DFT results

[EAM (force field)] Co₂FePd₃Pt₂ (#129), (2+2) SL: bulk elastic modulus = 215 GPa
[GGA-PBEsol] Ga₂NiRuSc₂ (#51), (1+1) SL: bulk elastic modulus = 140 GPa